DFT results

[RPBE//rev-vdW-DF2] surface reaction MoOBr2_ads → MoBr2_ads + O_ads on tetragonal MoSi2(110) terminated by both Mo and Si atoms: reaction barrier measured from the adsorbed reactant = 0.82 eV
[r²SCAN on HSE06 geometries] hexagonal La2O3 (P-3m1), Si on La's site next to interstitial O, charge 0, spin 1/2, about C1 symmetry, nucleus: Si with 4 O at 1.65 to 1.66 Å, part of the defect, 3.07 Å from the atom with the most spin (remark: this charge is never the stable one): Voronoi spin population of the atom = -0.002 electrons
[r²SCAN+rVV10] free-standing Hf0.5Zr0.5O2 slab (parent phase: monoclinic P21/c, orientation: (001), cation layers: 6), Hf and Zr in alternate planes, 2×1 cell, bare, doped with 1 La for Hf and 1 interstitial H per 53 Å² cell, dopants in the second cation layer at the face with the lower vacuum level before doping (remark: not checked against measurements; includes a move of the H to the surface): site-averaged lanthanum effective coordination number = 6.9, mean lanthanum bond length ⟨d⟩ = 2.416 Å, mean QTAIM charge of La = 2.17 e, minimum separation d_min between lanthanum and hydrogen atoms = 5.50 Å, average change in the vectors between bonded atoms far from any dopant = 0.02 Å
[r²SCAN] an O vacancy near the interface of SiO2 on Si(001) (model 3), 4.2 Å into the amorphous SiO2 from interface 1, at a site bonded to 2 Si (remark: one site in one model; shallow levels aren't counted): charge state of lowest formation energy over the whole Si band gap = 0.00 e
[r²SCAN] intergranular diffusion of Hf along the Σ5 (210)[001] symmetrical tilt boundary in fcc Ir (remark: this method missed its lab check): activation energy Q for diffusion parallel to [001], incl. any defect formation = 3.04 eV, activation energy Q for diffusion parallel to [1-20], incl. any defect formation = 3.60 eV
[r²SCAN+rVV10] Ru impurity at the coincidence-matched Ir(111)/bilayer-graphene heterointerface, one solute atom per 0.83 nm², matched at 13:16 surface cells, rotated by 13.9°, graphene strained by -0.5% and -0.5% (remark: not checked against measurements; an idealized interface, with no sites tried inside the graphene): ΔE_seg (free surface) for a solute moving from a bulk Ir substitutional site onto the Ir fracture surface, negative if bound = -0.11 eV
[r²SCAN+rVV10] short-circuited TaN(111)/Hf0.5Zr0.5O2(001)/TaN(111) capacitor with a polar Pca2_1 film and Ta-terminated electrodes, 8 cation planes thick, ordered alloy, rock-salt TaN strained to fit the film, abrupt single-domain model, polarization counted from cubic fluorite, with 1/2 O removed and 1/2 N added for each outermost cation at its top interface, polarized away from the top interface, at the interface that the polarization points away from (remark: not checked against measurements; an electrode reconstructed): largest outward offset of the film's O from its terminal cation layer = 1.68 Å
[rev-vdW-DF2] Si2H6* → SiH3SiH2* + H* step on Si-terminated NbSi2(10-12) at a N(CH3)2 precoverage of 3.9 nm⁻², 1.53 nm² cell (remark: this method missed its lab check on clean surfaces' barriers; the layer rearranges into a higher form than its reference, and a lower one may exist; an adsorbed state may be short-lived): reaction barrier measured from the adsorbed reactant = 0.02 eV